| compound | symmetry | system | theory | result |
|---|---|---|---|---|
| PtLaI | P-3m1, no. 164 | two-dimensional crystal, 1 layer | rVV10 | E_form -1.44 eV per atom |
| RuTiBa2O6 | I4/mmm, no. 139 | Sr_{Ba} center, 1 in 6 | PBEsol | substitution energy -0.06 eV |
| (001)-oriented PdBaSi surface | P213, no. 198 | 6.6 Å film | r2SCAN | surface formation energy 0.94 J m-2 |
| Pt7Ga2Sn | I4/mmm | (100) surface, 4.0 Å film | mBEEF | workfunction 5.26 eV |